Simulation summary

Ge2SiC (R3m); r²SCAN+SOC; DOS near E$_{F}$ (about ±0.2 eV) 0.128 states/eV per atom
hexagonal Mg$_{3}$Y$_{3}$RhAgZn (P$\bar{6}$); LAK (remark: doubtful); DOS near E$_{F}$ (about ±0.2 eV) 0.704 states/eV per atom
hexagonal VAg$_{3}$ (P6$_{3}$/mmc); DFT (r2SCAN); DOS near E$_{F}$ (about ±0.2 eV) 0.752 states/eV per atom; largest atomic spin magnetic moment 2.785 μ_B
rhombohedral BaSrRhGe (R3m); optB88-vdW; DOS near E$_{F}$ (about ±0.2 eV) 1.001 states/eV per atom
WAu4 (I4/m), +2% uniaxial strain along [100]; DFT (LDA) (remark: doubtful: the average over energy may be far from the value at the Fermi level itself, and can even change the other way); DOS near E$_{F}$ (about ±0.2 eV) 0.986 states/eV per atom
NiAu2 (C2/m), at 16 GPa; hybrid DFT (HSE06) (remark: doubtful: the run may have ended in a false, metastable or unconverged electronic or spin state); DOS near E$_{F}$ (about ±0.2 eV) 0.287 states/eV per atom; near-E$_{F}$ spin polarization -30.89 %; largest atomic spin magnetic moment 0.968 μ_B
orthorhombic TaCu$_{2}$ (Immm); DFT (LDA) (remark: doubtful); DOS near E$_{F}$ (about ±0.2 eV) 0.379 states/eV per atom
Mo4AlGeC2 (P-6m2), -1.2% biaxial strain in the (10-10) plane; hybrid DFT (HSE06); DOS near E$_{F}$ (about ±0.2 eV) 0.434 states/eV per atom; energy difference ΔE with respect to the unstrained lattice 4.974 meV/atom; mean in-plane stress σ$_{∥}$ (positive = tensile) -5.251 GPa
monoclinic AgAuS$_{2}$ (C2/m), (010) biaxial strain, ε = +2.25%; r²SCAN+rVV10; DOS near E$_{F}$ (about ±0.2 eV) 0.078 states/eV per atom; energy difference ΔE with respect to the unstrained lattice 4.190 meV/atom; mean in-plane stress σ$_{∥}$ (positive = tensile) 1.460 GPa
YSc2Au3 (P4/mmm); DFT (r2SCAN); DOS near E$_{F}$ (about ±0.2 eV) 0.613 states/eV per atom
SbPSe (P4/nmm); DFT (r2SCAN) (remark: doubtful); DOS near E$_{F}$ (about ±0.2 eV) 0.418 states/eV per atom
tetragonal Ag$_{2}$Al (I4/mmm); SOGGA11; DOS near E$_{F}$ (about ±0.2 eV) 0.243 states/eV per atom; mean magnitude of the group velocity on the Fermi surface 11.26 10⁵ m/s
tetragonal LuTi$_{2}$Ir$_{2}$ (I4/mmm); GAM; DOS near E$_{F}$ (about ±0.2 eV) 0.917 states/eV per atom
cubic Ni$_{3}$Si (Fm$\bar{3}$m); DFT (PBEsol); DOS near E$_{F}$ (about ±0.2 eV) 0.657 states/eV per atom; mean magnitude of the group velocity on the Fermi surface 4.575 10⁵ m/s
tetragonal Au$_{8}$In (I4/mmm), -0.75% uniaxial deformation along [110]; DFT (PBEsol) (remark: doubtful); DOS near E$_{F}$ (about ±0.2 eV) 0.331 states/eV per atom
Mo3Zn (Pm-3n); MS-B86bl; DOS near E$_{F}$ (about ±0.2 eV) 0.624 states/eV per atom